Calculated properties

| formula | theory | remark | adsorption energy from the free atom (negative if bound) [eV] |
|---|---|---|---|
| isolated Au atom adsorbed on 1L-WSe2 at +1.5% biaxial strain | rev-vdW-DF2 | the same calculation in r2SCAN+rVV10 missed its lab check on metal adatoms | -0.873 |
| one adsorbed Ta atom on an Mo(211) substrate | RPBE | the same calculation in r2SCAN+rVV10 missed its lab check on metal adatoms | -6.822 |